Crystal & Symmetry & System & Functional & Remark & Result \\
\hline
the gas-phase reaction Bi(NEt2)3 → Bi(NHEt)(NEt2)2 + C2H4 & - & - & r²SCAN-D4//PBE0-D3(BJ) & not checked against measurements & activation enthalpy at 298 K (one step) 230.4 kJ/mol \\
C2/m β-Ga$_2$O$_3$ with 8.33% Nb-for-Ga substitution (3.2×10²¹ dopants per cm³) & - & neutral impurity under periodic boundary conditions, site surrounded by 6 O, site-symmetry group m (C$_s$), cell held at the undoped r2SCAN lattice, without spin-orbit coupling & r²SCAN & the same calculation in HSE06 missed its lab check; dopant states pin the Fermi level, so the carrier count is an estimate & optical effective mass along a (undoped host with as many electrons in rigid bands) 0.389 m_e; optical effective mass along b (undoped host with as many electrons in rigid bands) 0.383 m_e; optical effective mass normal to a and b (undoped host with as many electrons in rigid bands) 0.373 m_e \\
La$_5$Ni$_2$Al$_3$ & Cmcm & structure optimized with r2SCAN, axes chosen so that a > c > b & PBEsol & - & ballistic conductance per area (across the (111) plane) 0.261 ×10¹⁵ S/m² \\
gas-phase dissociative ionization e⁻ + Cu(NMe2)2 → Cu(NMe2)⁺ + NMe2 + 2 e⁻ & - & - & ωB97M-V//ωB97X-D3(BJ) & not checked against measurements; a structure keeps a stray imaginary mode & thermochemical threshold energy at 0 K 9.13 eV \\